Calculated properties

Crystal; Symmetry; Functional; Result
Ba3Al2HfO8; P-3m1, no. 164; r2SCAN; "number of electrons in occupied 5p states per Ba atom 5.9; DOS-weighted average of E − E_VBM over occupied Ba 5p states -11.01 eV; number of electrons in occupied 3p states per Al atom 0.8; DOS-weighted average of E − E_VBM over occupied Al 3p states -3.20 eV; number of electrons in occupied 5d states per Hf atom 1.8; DOS-weighted average of E − E_VBM over occupied Hf 5d states -3.70 eV"
Tl4Ho3PuS8; R-3m; r2SCAN+rVV10; E_f -1.7 eV atom⁻¹